Computed values

* Sr3Be5ZnAs6 in P31m: r2SCANh magnetization M 0.00 μB/atom
* Zr3Sr4N5 in No. 166: r2SCAN crystallographic density Dx 5.28 g/cm³, formation energy with respect to competing phases 124 meV per atom, cohesive energy (E_coh) 5.26 eV per atom, N(EF) 0.37 per eV per atom
* BaBe3B in P63/mmc: r2SCAN (remark: the magnetic order is undecided) magnetization M 0.07 μB/atom
* Sc2YSr2O6 in No. 139: r2SCAN surface energy γ of the lowest-energy face in its most stable termination 0.32 J/m², work function of the most stable termination of the lowest-energy surface 2.59 eV
* Hg13Te2 in No. 164: r2SCAN+rVV10 crystallographic density Dx 11.99 g/cm³, cohesive energy (E_coh) 0.97 eV per atom, N(EF) 0.28 per eV per atom
* Nb6Sc4MgCeO24 in No. 2: r2SCAN crystallographic density Dx 5.01 g/cm³, formation energy with respect to competing phases 25 meV per atom, cohesive energy (E_coh) 6.84 eV per atom
* CdHg3Te2S2 in No. 5: r2SCAN+rVV10 modulus of rigidity 14 GPa, modulus of elasticity in tension 37 GPa
* Sn14Te13S in No. 146: HSEsol computed band gap 0.34 eV
* Ba2PdO3 in Immm: r2SCAN+rVV10 formation energy from the elements -2.26 eV per atom
* Zn3Ni2Zr in No. 44: r2SCAN bulk modulus B 147 GPa
* Nb3YO6 in No. 193: HSE06 computed minimum direct energy gap 2.01 eV
* Bi2Ti in No. 70: r2SCAN crystallographic density Dx 10.61 g/cm³, formation energy with respect to competing phases 3 meV per atom, cohesive energy (E_coh) 3.24 eV per atom, N(EF) 0.40 per eV per atom
* B10O9N4 in P-62m: a fit to the RPA's screening (on r2SCAN's bands) range-separation parameter 1.30 Å⁻¹
* CoFeSb (110) surface in No. 216: r2SCAN work function 4.44 eV
* Heusler Co2FeSn in Fm-3m: r2SCAN crystallographic density Dx 9.17 g/cm³, formation energy with respect to competing phases 59 meV per atom, cohesive energy (E_coh) 4.40 eV per atom, N(EF) 0.14 per eV per atom
* CaSb3S3Br5 (100) surface in No. 6: r2SCAN+rVV10 E_surf 0.22 J/m²
* VGdO4 in No. 230: r2SCAN formation energy from the elements -3.11 eV per atom
* In16AuBa24P31 in No. 1: HSEsol computed band gap including spin-orbit coupling 0.83 eV, crystallographic density Dx 4.95 g/cm³, formation energy with respect to competing phases 23 meV per atom
* Na4Mo3As3H in P21/m, no spin: r2SCAN+rVV10 volume per atom 18.9 Å³ per atom
* CoRhAl2 in Fm-3m: r2SCAN+rVV10 modulus of rigidity 104 GPa, modulus of elasticity in tension 265 GPa
* HfGaAl2 in P4/mmm: r2SCAN magnetization M 0.00 μB/atom
* AgCr2F7 in Imma, (110) surface: r2SCAN E_surf 0.78 J/m²
* CsNb3O8 in Pnma: HSE06 magnetization M 0.00 μB/atom
* Ni2Cs4Te5S in No. 6: HSE06 computed minimum direct energy gap 1.62 eV, computed band gap including spin-orbit coupling 1.46 eV
* W2ZrN4 in No. 60: r2SCAN modulus of rigidity 135 GPa, modulus of elasticity in tension 348 GPa
* PbSi3C4 (110) surface in No. 215: r2SCAN IP 4.83 eV
* Ta2Hg2O7 in No. 227: r2SCAN+rVV10 magnetization M 0.00 μB/atom
* Sr3Be2O3Te2 in R32: HSE06 computed band gap 3.31 eV
* Bi6Sr4O19 in No. 197: r2SCAN computed band gap 0.72 eV
* Al8Ru4Nb3 in No. 225: r2SCAN crystallographic density Dx 6.65 g/cm³, formation energy with respect to competing phases 94 meV per atom, cohesive energy (E_coh) 5.45 eV per atom, N(EF) 0.44 per eV per atom
* Mg6GeSe8 in No. 225: HSE06 computed band gap 0.78 eV
* Bi2Ge2O7 in No. 12: HSE06 with spin-orbit coupling where it matters, over all directions electron effective mass m* 0.57 m_0